Computed values

We ran DFT (r2SCAN) on the bismuth niobium oxide BiNbO₄ (#152) and found that its magnetic moment per atom is 0.00 μB/atom. When Cs2MnTe2 (Ibam) is calculated with r2SCAN+rVV10, the magnetic moment per atom is 0.00 μB/atom. We ran DFT (r2SCAN) on MgAlGeN₃ (#4) and found that its magnetic moment per atom is 0.00 μB/atom. When the tin iridium oxide SnIr₂O₆ (#162) is calculated with r2SCAN+rVV10 (remark: the magnetic order is undecided), the magnetic moment per atom is 0.22 μB/atom. We ran DFT (r2SCAN) on MgSiN2 (R-3m) and found that its magnetic moment per atom is 0.00 μB/atom. When the barium vanadium oxide Ba₃V₂O₇ (#11) is calculated with DFT (r2SCAN), the magnetic moment per atom is 0.00 μB/atom. We ran r2SCAN+rVV10 on CTeO₅ (#12) and found that its magnetic moment per atom is 0.00 μB/atom. When the indium aluminum antimonide InAlSb₂ (#115) is calculated with r2SCAN+rVV10, the magnetic moment per atom is 0.00 μB/atom. We ran DFT (r2SCAN) on Sr₄ON₂ (#10) and found that its magnetic moment per atom is 0.00 μB/atom. We ran DFT (r2SCAN) on Lu2Zr2O7 (Amm2) and found that its magnetic moment per atom is 0.00 μB/atom. We ran r2SCAN+U+rVV10 on the copper rhodium oxide CuRhO₃ (#2) and found that its magnetic moment per atom is 0.00 μB/atom. We ran DFT (r2SCAN) on intermetallic CaTi₅Ag (#160) (remark: the magnetic order is undecided) and found that its magnetic moment per atom is 0.44 μB/atom. When Ca₃CSe (#161) is calculated with DFT (r2SCAN), the magnetic moment per atom is 0.00 μB/atom. When NbGe6 (P-1) is calculated with DFT (r2SCAN), the magnetic moment per atom is 0.00 μB/atom. We ran DFT (r2SCAN) on intermetallic HfTiFe₄ (#216) and found that its magnetic moment per atom is 1.19 μB/atom. We ran DFT (r2SCAN) on the hafnium tungsten oxide HfW₂O₆ (#60) and found that its magnetic moment per atom is 0.00 μB/atom. We ran DFT (r2SCAN) on the indium aluminum nitride InAl₃N₄ (#33) and found that its magnetic moment per atom is 0.00 μB/atom. When the hafnium tungsten oxide HfWO₅ (#129) is calculated with r2SCAN+rVV10, the magnetic moment per atom is 0.00 μB/atom. We ran DFT (r2SCAN) on Sc2O3 (Pmma) and found that its magnetic moment per atom is 0.00 μB/atom. We ran r2SCAN+rVV10 on In₁₂P₁₀S₃ (#146) and found that its magnetic moment per atom is 0.00 μB/atom. When the barium tungsten selenide BaWSe₄ (#62) is calculated with r2SCAN+rVV10, the magnetic moment per atom is 0.00 μB/atom. We ran r2SCAN+rVV10 on the molybdenum sulfide MoS₃ (#164) and found that its magnetic moment per atom is 0.00 μB/atom. We ran DFT (r2SCAN) on PdInF5 (C2/c) and found that its magnetic moment per atom is 0.00 μB/atom. When Ti₃S₄F (#165) is calculated with r2SCAN+rVV10 (remark: the magnetic order is undecided), the magnetic moment per atom is 0.00 μB/atom.